First-principles data

orthorhombic AlCuCa₂O₅ (Ima2) by DFT (r2SCAN) → root-mean-square displacement of calcium atoms along a at 298 K 0.071 Å, RMS atomic displacement (Ca, b axis, 298 K) 0.077 Å, r.m.s. amplitude of thermal vibration of Ca along the c-axis at T = 298 K 0.088 Å, root-mean-square displacement of copper atoms along a at 298 K 0.075 Å, RMS atomic displacement (Cu, b axis, 298 K) 0.056 Å, r.m.s. amplitude of thermal vibration of Cu along the c-axis at T = 298 K 0.055 Å
Ca3P2 (C2/m), at 600 K by r²SCAN+rVV10 → median free path of the heat carriers 13 nm, thermal-conductivity-weighted median phonon group velocity 3.4 km s⁻¹, thermal-conductivity-weighted median phonon lifetime 3.5 ps
Cu2HgSiSe2S2 (C2), holes by r²SCAN + SOC (remark: The undoped crystal's own electrons and holes change the coefficient by 10 μV/K or more up to 10¹⁸ per cm³ at 600 K and up to 10¹⁹ at 900 K, and the second set's often at heavier doping and lower temperature too. Those values, of which some even have their sign reversed, hang on the gap, and on giving electrons and holes the same relaxation time. r2SCAN usually makes a gap too narrow. HSE06 gives these bands a gap of 1.19 eV) → S (300 K, doping 1e+18 cm⁻³) 530 μV K⁻¹, S (300 K, doping 1e+19 cm⁻³) 338 μV K⁻¹, S (300 K, doping 1e+20 cm⁻³) 181 μV K⁻¹, S (300 K, doping 1e+21 cm⁻³) 93 μV K⁻¹
cubic FeLuBa₂O₆ (Fm3̄m), at 600 K by r²SCAN+U → phonon frequency below which 50% of the heat is carried 63 cm⁻¹, phonon frequency below which 90% of the heat is carried 205 cm⁻¹
hexagonal AlCaAsO (P6₃mc) by DFT (r2SCAN) → r.m.s. amplitude of thermal vibration of Ca along the c-axis at T = 298 K 0.101 Å, rms displacement of Ca perpendicular to c at 298 K 0.087 Å, r.m.s. amplitude of thermal vibration of Al along the c-axis at T = 298 K 0.080 Å, rms displacement of Al perpendicular to c at 298 K 0.084 Å, r.m.s. amplitude of thermal vibration of As along the c-axis at T = 298 K 0.090 Å, rms displacement of As perpendicular to c at 298 K 0.077 Å
kesterite SnZnCu₂Se₄ by r²SCAN + SOC (remark: The undoped crystal's own electrons and holes change the coefficient by 10 μV/K or more up to 10¹⁹ per cm³ at 300 K, up to 10²⁰ at 600 K and up to 10²⁰ at 900 K, and the second set's often at heavier doping and lower temperature too. Those values, of which some even have their sign reversed, hang on the gap, and on giving electrons and holes the same relaxation time. r2SCAN usually makes a gap too narrow. HSE06 gives these bands a gap of 0.75 eV) → a-axis electrical conductivity per relaxation time σ/τ of the undoped material at room temperature 0.27 ×10¹⁸ per Ω m s, a-axis electrical conductivity per relaxation time σ/τ of the undoped material at 600 K 1.1 ×10¹⁸ per Ω m s, a-axis electrical conductivity per relaxation time σ/τ of the undoped material at 900 K 2.5 ×10¹⁸ per Ω m s, intrinsic c-axis conductivity per unit relaxation time (σ_c/τ) at room temperature 0.29 ×10¹⁸ per Ω m s, intrinsic c-axis conductivity per unit relaxation time (σ_c/τ) at T = 600 K 1.1 ×10¹⁸ per Ω m s, intrinsic c-axis conductivity per unit relaxation time (σ_c/τ) at T = 900 K 2.3 ×10¹⁸ per Ω m s
orthorhombic MoTbB₄ (Pbam), at 600 K by DFT (r2SCAN) → frequency at 50% cumulative lattice thermal conductivity for 100 nm grains 108 cm⁻¹, frequency at 90% cumulative lattice thermal conductivity for 100 nm grains 430 cm⁻¹
L21 TiRu₂Si by hybrid DFT (HSE06) → high-frequency dielectric constant 20.9, index of refraction 4.57, birefringence 0.000, sub-bandgap reflectance 0.411, optical polarizability 11.0 Å³ per formula unit